Calculated properties

SevenNet-l3i5 (machine-learned potential) predicts that Hf3Sn2 [P4/mbm] has a second-order elastic constant C44 of 56.84 GPa, a Voigt-Reuss-Hill Poisson ratio ν_VRH of 0.374, a longitudinal wave speed c_L in a polycrystal of 3.738 km s⁻¹, a v_t (polycrystal) of 1.674 km s⁻¹ and a Debye temperature from elastic constants of 200.1 K.
DFT (r2SCAN) gives cubic PdRb₂H₆ [No. 225] (-1% equibiaxial strain in (001)) a strain energy of 0.286 meV per atom and a mean in-plane stress σ_∥ (positive = tensile) of -0.269 GPa.
DFT (PBEsol) predicts that orthorhombic PtNiIr₂Ca₄N₄ [No. 69] has a mean density of states in a window of roughly ±0.4 eV centred on E_F of 0.375 states/eV per atom.
LAK gives rhombohedral Cd₅S₄Se [No. 160] an average electron effective mass of 0.17 m₀.
DFT (r2SCAN) predicts that Ti3Nb3Pt2 [R32] has a volume of 16.5 Å3/atom.
hybrid DFT (HSE06) predicts that tetragonal GeSiC [No. 119] (+1.5% equibiaxial strain in (001)) (remark: doubtful) has a calculated energy band gap of 0.33 eV.
r²SCAN+D3(BJ) predicts that monoclinic ScLaH₂I₄ [No. 12] (remark: doubtful) has an average electron effective mass of 1.86 m₀.
PET-OMat-S (machine-learned potential) gives cubic Cu₃La₃Sb₄ [No. 220] (+1.5% equibiaxial strain in (110)) a volume of 24.7 Å3/atom.
DFT (r2SCAN) gives rhombohedral ErNaTe₂ [No. 166] an incompressibility of 32 GPa.
hybrid DFT (HSE06) predicts that BaRhIrSn2 [I-4m2] has a calculated energy band gap of 0.00 eV.
WC predicts that trigonal ZnMnPbF₆ [No. 149] has an average electron effective mass of 0.59 m₀.
DFT (r2SCAN) predicts that tetragonal CdAgY₂ [No. 123] (+2.4% equibiaxial strain in (001)) has a unit cell dimension a of 3.750 angstrom, a c-axis length of 7.268 angstrom, a crystallographic density D_x of 6.466 g/cm3, an avg. NN distance r_NN of 3.196 angstrom, a shortest Cd nearest-neighbour distance of 3.253 angstrom and a longest Cd–X distance (X = first-shell neighbor) of 3.750 angstrom.
DFT (PBEsol) predicts that orthorhombic In₂Sc₃N₅ [No. 71] (+3% equibiaxial strain in (100), other strain components zero) has a lowest optical phonon frequency at Γ (imaginary shown as negative) of 95.87 1/cm.
HSE06+D3(BJ) predicts that monoclinic C₂H₉N₁₁O₈ [No. 15] (under an applied pressure of 1 GPa) has an average electron effective mass of 4.77 m₀.
MACE-MPA-0 (machine-learned potential) gives monoclinic Ni₇MnAg₂Ca₂ [No. 6] (remark: without LO-TO splitting) a highest Γ-point phonon frequency of 243 1/cm.
PET-OMAD-S (machine-learned potential) predicts that trigonal MoV₂CrN₄ [No. 164] has a volume of 8.6 Å3/atom.
DFT (PBEsol) predicts that Zn2Ge2PAs3 [P1] (C2 order) has a volume of 21.7 Å3/atom.
hybrid DFT (HSE06) predicts that tetragonal MoNb₄Ge₃ [No. 140] has a volume of 16.1 Å3/atom.
DFT (PBEsol) predicts that Cs3K2AuSb2 [R-3m] has a volume of 39.8 Å3/atom.
PET-OMAD-S (machine-learned potential) predicts that Ti2VPtN [P4/mmm] has a second-order elastic constant C44 of 63.97 GPa, a Voigt-Reuss-Hill Poisson ratio ν_VRH of 0.317, a longitudinal wave speed c_L in a polycrystal of 5.963 km s⁻¹, a v_t (polycrystal) of 3.089 km s⁻¹ and a Debye temperature from elastic constants of 440.8 K.
DFT (PBEsol) gives tetragonal NiPd₂Ta [No. 139] a Debye temperature from elastic constants of 384.0 K.
PET-OMAD-S (machine-learned potential) gives tetragonal Cr₂PbSrO₈ [No. 119] a lowest optical phonon frequency at Γ (imaginary shown as negative) of 43.30 1/cm.
DFT (r2SCAN) predicts that monoclinic GaAl₂Ru₆B₆ [No. 12] (with the lattice vectors of Fe₆Al₂GaB₆) has a mean density of states in a window of roughly ±0.4 eV centred on E_F of 0.472 states/eV per atom.
RPA@r²SCAN predicts that tetragonal AlCu₂Ta [No. 123] has a ΔE_f of -0.09 eV per atom.